{"formula": "the reaction Co(acac)3* → Co(CH3C(O)CHC(CH2)O)(acac)2* + H* on Co(0001)", "case": "acac: acetylacetonate", "xc": "optB88-vdW//rev-vdW-DF2", "remark": "the same calculation in rev-vdW-DF2 missed its lab check; close to its periodic image, so may depend on the cell's size; the barrier may be far too high, as the path may not begin at the reactant's lowest pose; it probably has a faster way to split", "activation barrier from the adsorbed reactant [eV]": 0.68, "energy of the transition state relative to the gas-phase reactant [eV]": -1.87}
{"formula": "reaction Co(acac)2* → Co(acac)* + acac* on Co/Si-terminated CoSi(100) precovered with 14.1 Si per nm²", "case": "1.56 nm² cell, acac: acetylacetonate", "xc": "r2SCAN+rVV10//rev-vdW-DF2", "remark": "the same calculation in rev-vdW-DF2 missed its lab check on clean surfaces' barriers; the surface itself rearranges; an adsorbed state may be short-lived; the energy of spin polarization is rev-vdW-DF2's; DFT didn't follow the whole path; the slab's lower magnetic state isn't used; may be off by tenths of an eV, from the treatment of spin; may be bound too weakly, as this method favours another spin", "activation barrier from the adsorbed reactant [eV]": 1.06}